Calculated properties

The Si-H pair (Si on Ru's site and interstitial H) in Ru [P63/mmc] (96-site supercell, 4.46 Å apart, sharing 1 host neighbour, H beside 6 Ru) was studied in r²SCAN (remark: not checked against measurements), where its binding energy (positive if they attract) equals 0.006 eV.

The substitutional Al-W pair (both on Cu sites) in copper [No. 225] (supercell with 108 lattice sites) was studied in r²SCAN (remark: this method missed its lab check on indium's pairs in Cu and Ag; may not be converged with the k-mesh), where its binding energy (of the most stable configuration found, positive if they attract) equals 0.043 eV.

Within PBEsol on rescaled r²SCAN geometries, the C-O interstitial pair in rhodium metal [No. 225] (108-site cell, pair separation 2.24 Å, 3 common host neighbours, C with 6 and O with 4 Rh neighbours) (remark: not checked against measurements; may not be converged with the cell's size) is found to have a binding energy (positive if they attract) of -1.401 eV.

The Cu-O pair (Cu on Al's site and interstitial O) in Al [Fm-3m] (108-site supercell) was studied in PBEsol on rescaled r²SCAN geometries (remark: not checked against measurements; may not be converged with the k-mesh), where its binding energy (of the most stable configuration found, positive if they attract) equals 0.020 eV.

Within PBEsol on rescaled r²SCAN geometries, the H-O interstitial pair in molybdenum [No. 229] (supercell of 108 sites, pair distance 2.29 Å, 1 shared host neighbour, H with 4 and O with 4 neighbouring Mo) (remark: not checked against measurements) is found to have a binding energy (positive if they attract) of 0.182 eV.